Computed values

[r2SCAN] cubic CaLaIn2 in Fm-3m, cubic: states at the Fermi level per eV per atom of its element (Ca 3d) = 0.43, states at the Fermi level per eV per atom of its element (La 5d) = 0.70, states at the Fermi level per eV per atom of its element (La 4f) = 0.15, states at the Fermi level per eV per atom of its element (In 5s) = 0.044, states at the Fermi level per eV per atom of its element (In 5p) = 0.47
[r2SCAN+rVV10] tetragonal Ba2MgAu4Sb3 in P-4m2, tetragonal: permittivity at 633 nm (ε1) = 4.8, permittivity at 633 nm (ε2) = 20
[r2SCAN] tetragonal MnAu5 in P4/mmm, tetragonal: states at the Fermi level = 0.31 per eV per atom
[r2SCAN] Mg6GaSn in Amm2: unscreened plasma energy of free electrons = 6.37 eV, least unscreened plasma energy over polarisations = 5.75 eV, lowest plasmon = 12.01 eV, plasmonic quality −ε1/ε2 at 633 nm = 1.5, sunlight absorbed by an opaque piece = 16 %, daylight through a 10 nm film = 15 %